When SnTi2N (space group R-3m, No. 166) is calculated with mBEEF, the D(E) averaged from about 0.2 eV below to about 0.2 eV above EF is 0.724 states/eV per atom and the average electron speed at the Fermi level is 3.803 10⁵ m/s.

When Cr2Ir (space group Cmcm) (+3.38% shear strain between [100] and [010]) is calculated with PET-OMat-S (machine-learned potential), the total energy per atom referenced to zero strain is 5.527 meV atom⁻¹ and the shear stress τ is 4.080 GPa.

When WMoGe4 (space group Cmmm, No. 65) (under 9 GPa) is calculated with DFT (LDA), the D(E) averaged from about 0.2 eV below to about 0.2 eV above EF is 0.241 states/eV per atom.

We ran SOGGA on AlWTi (space group I4mm, No. 107) and found that its D(E) averaged from about 0.2 eV below to about 0.2 eV above EF is 1.033 states/eV per atom, its average electron speed at the Fermi level is 2.349 10⁵ m/s, its direction-averaged Drude plasma frequency is 3.427 eV, its Drude ħω_p (ab-plane component) is 3.903 eV, its unscreened plasma frequency along c is 2.184 eV and its direction-averaged resistivity scaling figure of merit (ρ0λ) is 11.37 10⁻¹⁶ Ω m².